With DFT (r2SCAN), we obtain for missing O atom with N added, near the boundary of amorphous HfO2 on amorphous In2O3 (at a depth of 5.4 Å in amorphous HfO2 from interface 1) (remark: one site in one model; shallow levels aren't counted; the passivant doesn't stay bonded at the defect; the defect moves or rebonds away from this site; a nearby site is lower; a lower state of another sort isn't counted; includes a wider rearrangement of the stack; a more oxidized form may be more stable) an energetically favored charge state with the Fermi level at the top of the valence band of amorphous In2O3 of 5 e.
With DFT (r2SCAN), we obtain for vacancy-mediated migration of rhenium in hexagonal Pd2Si [P-62m] (Pd-site substitutional–vacancy pair, vacancy also on the Pd site) (remark: this method missed its lab check) an Ea for diffusion at constant cv of 1.20 eV.
Calculations on a Zn atom (bonded to 4 O; 3.79 Å from the defect) at an O vacancy (charge 0; the missing O was bonded to 1 In, 1 Ga and 1 Zn; nearest metals Ga at 1.7 Å, Zn at 1.8 Å, Zn at 2.6 Å, In at 2.9 Å and Ga at 3.7 Å) in amorphous oxide with a metal composition of In:Ga:Zn = 2:1:2 with HSE06 on r²SCAN geometries (remark: such values missed their lab check; a learned potential made the glass) yield a C_Q (e²qQ/h) of ⁶⁷Zn of 23.7 MHz.
With DFT-PBEsol, we obtain for isolated Al_ad on Au(111) (biaxial tension, ε = 3%) (remark: not checked against measurements; the adatom is metastable, as it's lower once it enters or rearranges the surface) a hopping barrier along the easiest diffusion direction of 0.121 eV and an energy barrier for the exchange mechanism with a surface atom of 0.140 eV.
Calculations on the SiI3OCH(CH3)2* fragmentation step giving CH3CH(CH3)O* + SiI3* on a Ti5Si3(0001) slab with an Si/Ti mixed termination with rev-vdW-DF2 (remark: the program warned about an electronic state; it probably has a faster way to split; further bonds break past the saddle) yield a r(O···Si) of the scissile bond in the transition structure of 2.50 Å, an imaginary frequency of the transition state (magnitude, rigid slab) of 206 1/cm, a net Bader charge on the adsorbate in the activated complex of -1.25 e and a zero-point vibrational energy correction to the forward reaction barrier of -0.03 eV.
With rev-vdW-DF2, we obtain for H elimination from adsorbed cyclo[CH2CH2CH2CH2CH2CH2CH2CH2] to cyclo[CH2CH2CH2CH2CH2CH2CH2CH]* and H* on the η2-CuAl(001) surface terminated by both Al and Cu (axes b < c < a) a r(C···H) of the scissile bond in the transition structure of 1.67 Å, an imaginary frequency of the transition state (magnitude, rigid slab) of 1021 1/cm, a net Bader charge on the adsorbate in the activated complex of -0.65 e and a zero-point vibrational energy correction to the forward reaction barrier of -0.18 eV.
With HISS, we obtain for Cl_i in amorphous InGaZnO4 generated with a cooling rate of 3 K/ps (for EF at the CB minimum and ½Cl2 as the reservoir, at the position where Cl settles at charge -1 as chloride, with bond distances to Zn of 2.47, 2.59 and 2.83 Å) (remark: a learned potential made the glass; not checked against measurements; one site in one model; includes a lasting rearrangement of the glass) an E_form, charge state -1 of -1.26 eV.
With r²SCAN molecular dynamics, we obtain for the recoil ejection of OH from the surface of fluorinated monoclinic HfO2(001), with 7.6 bridging F per nm², then modified (added HF: 0.9 per nm²) (kick along the outward normal to the group OH as a whole, which has 2 O-Hf bonds to the surface and whose O lies 0.96 Å below the highest atom, 1.06 nm² cell at 0 K, one trajectory after a recoil of 7.634 eV) a vertical displacement of OH at 5.96 fs of 0.54 Å, a vertical displacement of OH at 12.97 fs of 1.06 Å, a vertical displacement of OH at 21.56 fs of 1.55 Å, a vertical displacement of OH at 33.56 fs of 2.06 Å, a vertical displacement of OH at 46.82 fs of 2.52 Å and a vertical displacement of OH at 63.74 fs of 3.01 Å.
With hybrid DFT (HSE06), we obtain for a germanium-for-yttrium substitution next to interstitial oxygen in cubic Y2O3 (charge +2, spin 1/2, on the Y site with 6 O at a mean 2.28 Å, about C1 symmetry, nucleus: O with 4 Y at 2.23 to 2.34 Å, 2.73 Å from the atom with the most spin) a net p-electron spin within the atom's projector augmented-wave sphere of 0.055 electrons.
Calculations on an O atom (bonded to 3 Ga; 2.84 Å from the defect) at an O vacancy holding two H (charge +2; as one H on metal and a hydroxyl; the missing O was bonded to 3 Ga; nearest metals Ga at 1.7 Å, Ga at 2.1 Å, Ga at 2.9 Å, Ga at 3.3 Å and Ga at 3.4 Å) in amorphous-phase Ga2O3 with DFT (r2SCAN) (remark: not checked against measurements; a learned potential made the glass; without the cell's charged background, about 0.2 eV higher per unit of positive charge; with the core hole its sign may differ) yield an initial-state ΔBE(O 1s) vs. the O mean in the defect-free film of 0.49 eV and an O 1s binding energy shift in the initial-state approximation, relative to the same atom without the defect of 0.14 eV.
With hybrid DFT (HSE06), we obtain for a nickel-for-silicon substitution in orthorhombic Si2N2O [Cmc21] (charge -2, spin 1, about C1 symmetry, nucleus: Si with 1 O at 1.57 Å and 3 N at 1.74 to 1.75 Å, 3.06 Å from the atom with the most spin) (remark: the isotropic part lacks core polarization) a Fermi-contact hyperfine coupling a for silicon-29 of -8.22 MHz and a silicon-29 dipolar hyperfine coupling constant (A∥ − A_iso)/2 of -0.84 MHz.
With r²SCAN+rVV10, we obtain for an M-phase (P21/c) Hf0.5Zr0.5O2 (011) film with 8 layers of metal ions and vacuum on both sides (Hf/Zr alternating plane by plane, after adsorption of 3 HCl per side per 38 Å² cell) (remark: not checked against measurements; some molecules are loosely bound and turn easily; sensitive to the arrangement of H) an ECoN in cation layer 1 (numbered from the side with the higher vacuum level) of 6.0, an ECoN in cation layer 2 (numbered from the side with the higher vacuum level) of 6.7, an ECoN in cation layer 3 (numbered from the side with the higher vacuum level) of 6.7, an ECoN in cation layer 4 (numbered from the side with the higher vacuum level) of 6.7, an ECoN in cation layer 5 (numbered from the side with the higher vacuum level) of 6.7 and an ECoN in cation layer 6 (numbered from the side with the higher vacuum level) of 6.6.